Computed values

- CdSbP(1 0 0) [C2], film thickness 4.4 Å: DFT (LDA) (remark: doubtful: it includes the strain energy of another functional's geometry) surface energy 0.5 J/m2
- Li₂ZnSnSe₄ (lithium zinc tin selenide) [Pc], Te-on-Se substitution (site 2 of 4), substituted fraction x = 1/16: DFT (PBEsol) substitution energy 0.6 eV
- BaSbGaS₄ [P2₁/m], Br-on-S substitution (site 1 of 3), substituted fraction x = 1/16: DFT (PBEsol) (remark: doubtful) net spin moment of the cell 0.333 μB, largest spin moment on one atom 0.032 μB
- IrInO₄ (iridium indium oxide) [P2₁/c], (0 0 1) face, film thickness 13.1 Å: r2SCAN+SOC (remark: doubtful: so small a gap may close between the k-points) calculated band gap 0.0 eV
- Li₃ClI₂ [Imm2], neutral Cl vacancy defect, periodic cell with 30 atoms: DFT (PBEsol) net spin moment of the cell 1 μB, largest spin moment on one atom 0.072 μB
- intermetallic CaCu₂Zn₉ [P6/mmm], neutral Zn vacancy defect (8-fold site), relative to the pure elements, supercell of 36 atoms: PET-OMAD-S (machine-learned potential) formation energy 1.0 eV
- intermetallic La₂Hf [Immm]: DFT (r2SCAN) lattice constant a 3.445 Å, lattice constant b 4.986 Å, lattice constant c 10.62 Å, density 8.307 g/cm³, mean distance to the nearest neighbour 3.354 Å, mean distance from Hf to its 12 nearest neighbours 3.485 Å
- Cd2SnSiO6 [R3], neutral Cd-on-Sn antisite, 40-atom cell: DFT (r2SCAN) net spin moment of the cell 2 μB, largest spin moment on one atom 0.238 μB
- Y₂CuSe (yttrium copper selenide) [Cmcm]: PET-OMAD-S (machine-learned potential) shear modulus (Hill average) 31.29 GPa, Young's modulus (Hill average) 82.02 GPa, Poisson's ratio (Hill average) 0.311, longitudinal speed of sound in a polycrystal 4.368 km/s, transverse speed of sound in a polycrystal 2.289 km/s, elastic Debye temperature 270.9 K
- B20 CoSi [P2₁3]: PBEsol+DMFT largest lasting moment of a d shell in the paramagnet 0.055 μB, largest instantaneous moment of a d shell 1.272 μB
- Zn2Sn2P3As [C2], Si substituting for P (site 2 of 2), 8.33% Si: hybrid DFT (HSE06) calculated widest gap near the Fermi level 1.070 eV, calculated gap between filled and empty levels 0.000 eV
- BaPd₈P₂ (barium palladium phosphide) [C2/m]: DFT (r2SCAN) density of states within about 0.4 eV of the Fermi level 0.401 states/eV per atom